magnesium iron oxide (MgFe2O3), (001)-oriented film, approx. thickness 13 Å, Ni instead of the outermost Fe; GGA-PBEsol; maximum spin magnetic moment on a single atom: 3.618 μB
MnBiInTe4 (R3m); PBE+D3(BJ); electronic density of states near the Fermi level (within about 0.2 eV): 0.406 states/eV per atom; spin polarization near the Fermi level: 10.87 %; maximum spin magnetic moment on a single atom: 4.037 μB